{"compound": "Ba2LaRuO6", "space_group": "R-3", "system": "point defect S_O, 1/18 substitution", "method": "hybrid DFT (HSE06)", "remark": "not the ground state", "a [angstrom]": 6.066, "unit-cell edge length c [angstrom]": 14.93, "average distance from the dopant site to its nearest neighbor [angstrom]": 2.345, "ΔV_atom/V_atom [%]": 3.513}